compound & space group & system & theory & remark & result \\
\hline
fluorine interstitial (F_i) in a-In-Ga-Zn-O with In:Ga:Zn = 4:2:3 & - & fluoride site at q = -1, bond lengths F–Zn 2.01 and 2.46 Å, F–In 2.35 Å, EF at the CBM, referenced to ½F2 & HSE06 (relaxed in HSE06) & a learned potential made the glass; not checked against measurements; one site in one model & ΔEf (charge -1) -2.54 eV \\
low-density non-crystalline InGaZnO4 (mass density 5.53 g/cm³) & - & Zn atom (bonded to 4 O; 3.54 Å from the defect) at an O vacancy holding two H (charge 0; as two H on metals; the missing O was bonded to 2 In, 1 Ga and 1 Zn; nearest metals Ga at 1.7 Å, Zn at 2.1 Å, In at 2.5 Å, In at 2.8 Å and Ga at 2.9 Å) & r2SCAN meta-GGA & such values missed their lab check; a learned potential made the glass & ⁶⁷Zn quadrupolar coupling constant C_Q 32.2 MHz; quadrupole asymmetry parameter η 0.32 \\
zirconium disilicide & Cmcm & zirconium monovacancy & r2SCAN + dilute-defect thermodynamics & this method missed its lab check on diffusion in compounds & apparent defect formation energy at 300 °C, stoichiometric composition 1.10 eV; effective formation energy at 300 °C with 0.2 at.% excess Si 0.00 eV; effective formation energy at 300 °C with 0.2 at.% excess Zr 3.30 eV \\
2H-molybdenum(IV) selenide & - & silicon incorporated on the selenium sublattice & DD-RSH-CAM & - & no-phonon line energy for electron trapping by the defect in charge state 0 0.73 eV \\
amorphous phase of In-Ga-Zn-O with 2:1:1 cation stoichiometry & - & O atom (neighbours Ga at 1.90 Å (which has 4 O), In at 2.06 Å (4 O), In at 2.14 Å (6 O); 2.94 Å from the defect) at an O vacancy holding one H (charge +1; as H on metal; the missing O was bonded to 1 In, 1 Ga and 1 Zn; nearest metals Ga at 1.8 Å, In at 2.3 Å, Zn at 2.6 Å, Ga at 3.3 Å and Zn at 3.5 Å) & HSE06 on r2SCAN geometries & such values missed their lab check; a learned potential made the glass & ¹⁷O quadrupole coupling constant (C_Q) 5.28 MHz; quadrupole asymmetry parameter η 0.67 \\
otherwise adsorbate-free Si0.5Ge0.5(001) 2×1 surface, epitaxially strained to Si (−2.0%) & - & reaction H* + H* → H2(g) (recombinative desorption) at the two atoms of one dimer (Si-H and Ge-H), 2.36 nm² surface cell & HSE06-D3(BJ)//r2SCAN+rVV10 & r2SCAN+rVV10 missed its lab check on barriers; a higher saddle may lie on the way; one random arrangement of the alloy; other bonds change too; the reference surface relaxed to a lower form; the surface rearranged as it relaxed & activation energy 2.06 eV; reverse reaction barrier relative to the adsorbed product state 0.55 eV \\
gas-phase dissociation SiH3Et⁺ → SiH2Et⁺ + H & - & - & ωB97M-V//ωB97X-D3(BJ) & not checked against measurements & 0 K dissociation energy 1.16 eV \\
gaseous HfH(iPr)3 & - & name: hydridotriisopropylhafnium & ωB97M-V//ωB97X-D3(BJ) & not checked against measurements & vertical IE 8.37 eV; adiabatic ionization potential with rearrangement of the cation 7.34 eV \\
clean TiN(100) surface & - & bis(ethylcyclopentadienyl)ruthenium adsorbed on a full inhibitor layer of thiophene (bound by thiophene → C4H3S* + ½ H2; 3.9 per nm²), less one molecule per cell,, 1.78 nm² slab cell, gas phase at 10 Pa & transition-state theory on optB88-vdW//r2SCAN+rVV10 & not checked against measurements; with estimated vibrations & log10 θeq of the intact molecule at 250 °C, neglecting reactions -2.3 \\
bare α-Al2O3(0001) slab & - & ordered monolayer of the alcohol C10H5F17O (R-OH → RO* + H*, R = 1H,1H,2H,2H-perfluorodecyl, H* on a surface anion), 2.56 molecules/nm², 1 per cell & rev-vdW-DF2 & this kind of calculation missed its lab check & monolayer thickness d between the uppermost atoms of the uncoated substrate and of the molecules, neglecting H 10.1 angstrom \\
EI fragmentation TaF3(NH2) + e⁻ → [NH2]⁺ + TaF3 + 2e⁻ (gas phase) & - & - & PBE0-D3(BJ)//ωB97X-D3(BJ) & not checked against measurements & thermodynamic energy threshold E_thr at 0 K 14.89 eV \\
4H-SiC & P63mc & Bi migration by the vacancy mechanism, path: the lowest for long-range travel within one plane, on Si's site, paired with a vacancy of Si, charge -2 & HSE06 hybrid DFT & not checked against measurements & activation energy for migration 3.49 eV \\
gaseous Cr(PF3) & - & name: (trifluorophosphine)chromium & ωB97M-V//ωB97X-D3(BJ) & - & Cr 4s character of the orbital vacated on vertical ionization 77 %; P 3s character of the orbital vacated on vertical ionization 9 %; Cr 3d character of the orbital vacated on vertical ionization 5 %; share of the vertical-ionization hole orbital not accounted for by the isolated atoms' occupied shells 7 %; root-mean-square (RMS) radius of the orbital from which the electron is removed in vertical ionization 2.0 angstrom \\
amorphous phase of In-Ga-Zn-O with 5:1:3 cation stoichiometry & - & O atom (neighbours Ga at 1.82 Å (which has 3 O), Zn at 2.01 Å (5 O), Zn at 2.02 Å (5 O), In at 2.40 Å (6 O); 2.68 Å from the defect) at an O vacancy (charge +1; the missing O was bonded to 2 In, 1 Ga and 1 Zn; nearest metals Ga at 1.8 Å, Zn at 2.0 Å, In at 2.5 Å, In at 3.0 Å and Ga at 3.5 Å) & HSE06 on r2SCAN geometries & a learned potential made the glass; this form is never the stable one in HSE06 & s-orbital spin population in the atom's PAW sphere 0.003 electrons; atomic p spin population (PAW sphere) 0.053 electrons \\
scandium-doped HfO2 in the polar Pca2_1 phase, Sc on 12.5% of cation sites with compensating V_O on 3.12% of O sites & - & (111) film, -2% biaxial strain, Hf28Sc4O62 SQS cell, single domain, axis 1 = long axis, axis 3 ∥ P (fluorite reference) & DFT (PBEsol) & not checked against measurements & piezoelectric charge constant d33,f of a clamped film, perpendicular to the film plane -3.56 pm/V \\
hydroxylated monoclinic HfO2(-111) surface (2.3 terminal OH/nm², 2.3 bridging OH/nm²) & - & surface O atom (bonded to H and 2 Hf; 0.3 Å below the adsorbate-free surface's top heavy atom) beside the adsorbed product of the step O-H* + RuCp2 → O-Ru(C5H5)* + CpH, adsorbate coverage of 0.76 per nm² & r2SCAN on r2SCAN+rVV10 geometries & the product may have lower forms & Bader atomic charge q(O) in the electronic ground state -1.29 e; O Bader charge (core-hole state, incl. hole charge) -0.85 e \\
SiH4(a) + Br(a) → SiH3(a) + HBr(a) on Mo3Si(110) (Si-terminated) & - & - & r2SCAN+rVV10//rev-vdW-DF2 & the same calculation in rev-vdW-DF2 missed its lab check & activation energy relative to the separately adsorbed reactants 1.56 eV \\
Ru(0001) (clean) vs. a-HfO2 (6.7 OH nm⁻²) & - & initial uptake of dichlorobis(cyclopentadienyl)hafnium after the inhibitor (dimethylamino)trimethylsilane (100 Pa; a layer with a one-molecule gap in each cell wherever it stays), precursor gas at 10 Pa & transition-state theory on optB88-vdW//r2SCAN+rVV10 (no better than guessing on published processes) & r2SCAN+rVV10 missed its lab check on sticking probabilities; first steps on ideal surfaces, not a film's selectivity; one patch of a glass that a learned potential made; the limits are for a further step that takes 1 s or no time; this approach missed its lab check on selectivity; uptake on HfO2 is rough; uptake on Ru(0001) is rough & lower bound on the orders of magnitude by which uptake is faster on Ru(0001) than on HfO2 at 150 °C -0.1; lower bound on the orders of magnitude by which uptake is faster on Ru(0001) than on HfO2 at 250 °C 4.3; upper limit of the common logarithm of the uptake rate on Ru(0001) divided by that on HfO2, 150 °C 7.9; upper limit of the common logarithm of the uptake rate on Ru(0001) divided by that on HfO2, 250 °C 7.3 \\
perovskite-type SrTiO3 in which hafnium replaces 1 of the titanium atoms in 4 formula units & - & (001)-oriented film under +2% biaxial strain, space group P1 & DD-PBE0 on r2SCAN+rVV10 geometries & not checked against measurements; for one orientation of the dopants & calculated energy band gap 4.31 eV \\
rutile-structured SnO2 (110) surface without adsorbates & - & etch step CHF3(g) → CF2 (near the surface, with no covalent bond to it) + F (on 1 Sn) + H (on 1 O) (CHF3 breaking its C-F bond), 1.29 nm² surface cell & r2SCAN+rVV10 & sensitive to the slab's thickness; the product is barely a minimum & calculated electronic gap of the thin slab model with surface-bound products, counting surface states 1.45 eV \\
fluorinated bixbyite In2O3(111), with 3.4 F per nm² & - & reaction In* + 3 F* + HCOOH(g) → In vacancy + InF2(HCOO)(g) + HF(g) at a top In atom (originally bonded to 3 O and 3 F), 1.78 nm² cell & r2SCAN+rVV10 & this method missed its lab check on which materials etch & overall reaction energy per atom removed 6.01 eV \\
gas-phase dissociative ionization e⁻ + ZnEt2(NHMe2) → ZnEt(NHMe2) + C2H5⁺ + 2 e⁻ & - & - & r2SCAN-D4//ωB97X-D3(BJ) & not checked against measurements & thermodynamic energy threshold E_thr at 0 K 10.93 eV \\
ZnO with 8.33% cation-site Sr doping in the layered-hexagonal (h-BN-type) phase, layers held planar & - & zero stress, one Zn44Sr4O48 special quasirandom structure (SQS) & r2SCAN+rVV10 & - & volume per cation 23.65 Å³; c/a axial ratio 1.309 \\
homogeneous gas reaction MoBr4 + SiH3 → MoBr3 + SiH3Br (abstraction route) & - & - & transition-state theory with Eckart tunneling on ωB97M-V//ωB97X-D3(BJ) & not checked against measurements; in ωB97M-V at 300 °C it's limited by collisions, so only an upper bound; overstated, as the saddle lies below the reactants & log10(k∞/cm³ molecule⁻¹ s⁻¹) at 100 °C -9.4; log10(k∞/cm³ molecule⁻¹ s⁻¹) at 200 °C -9.3; log10(k∞/cm³ molecule⁻¹ s⁻¹) at 300 °C -9.3; log10(k∞/cm³ molecule⁻¹ s⁻¹) at 400 °C -9.4 \\